Simulation summary

reduced-density amorphous InGaZnO4 (ρ = 5.24 g cm⁻³), O atom (bonded to 2 In, 1 Ga and 1 Zn at 1.89 to 2.21 Å), sample 1, generated by quenching, no defect introduced
functional: LAK on r2SCAN geometries
remark: such values missed their lab check; a learned potential made the glass
quadrupole coupling C_Q of ¹⁷O: 2.10 MHz